compound & case & functional & remark & result \\
\hline
clean CoSi$_{2}$(111) terminated by a Si-Co-Si trilayer & reaction Hf(NMe2)4 → Hf(NMe2)3* + NMe2* (Hf(NMe2)4 = tetrakis(dimethylamido)hafnium), 1.10 nm² cell & optB88-vdW//r2SCAN+rVV10 & not checked against measurements & reaction energy (from the separated reactants to the adsorbed products) -2.79 eV \\
V_O defect in the interface region of SiO$_{2}$ on GaN(1$\bar{1}$00) & 2.2 Å into the amorphous SiO2 from interface 2, at a site bonded to 2 Si, Fermi level at the VBM of GaN, against O2 molecules & HISS & one site in one model; not checked against measurements & formation energy (charge +2) 2.67 eV; formation energy (charge +1) 3.97 eV; formation energy (charge 0) 5.31 eV \\
(10$\bar{1}$4) surface of NiCl$_{2}$ & ligand transfer Cl* + Si(CH3)3(NMe2) → NMe2* + SiCl(CH3)3, which hands NMe2 to a top Ni atom (originally bonded to 5 Cl), 1.44 nm² cell & HSE06-D3(BJ)//r2SCAN+rVV10 & not checked against measurements; includes a rearrangement after desorption; its electronic state is in doubt & desorption energy of the gaseous product -0.57 eV \\
4H-SiC & argon in an interstitial position (Ar$_\text{i}$), in the lowest form on its migration path & r2SCAN & not checked against measurements & relaxation volume (charge 0) 20.1 Å³ \\
NiO adsorbed on the Ni(111) surface & - & optB88-vdW//rev-vdW-DF2 & the same calculation in rev-vdW-DF2 missed its lab check & adsorption energy (negative if bound) -4.07 eV; formation energy (against Ni(s), H2O(g) and H2(g)) 1.16 eV \\
the aqueous equilibrium [WO2(O2)(OH)]⁻ ⇌ [WO3(O2)]²⁻ + H⁺ & ligand, in any protonation state: peroxide & ωB97M-V/SMD//B3LYP-D4 with 12 explicit outer waters & this method missed its lab check; the method's mean absolute error on like measurements is 1.6 log units & pKa at 25 °C 5.5; standard Gibbs energy of reaction at 25 °C 31.6 kJ/mol \\
an O dangling bond (backed by one Si) near the interface of SiO2 on the polar faces of 4H-SiC & 3.3 Å into the amorphous SiO2 from interface 1, the Si face, (0001), of 4H-SiC against SiO2, total charge 0, reaction: O-H → bare O + H in a nearby bond & RPBE & one path at one site in one model; the bonds that change differ from those named; not checked against measurements & forward barrier 2.41 eV; reverse barrier 0.78 eV; reaction energy (final less initial state) 1.64 eV \\
gaseous InOBr⁻ & doublet, anion of: bromooxoindium & ωB97X-D3(BJ) & - & zero-point energy 0.048 eV \\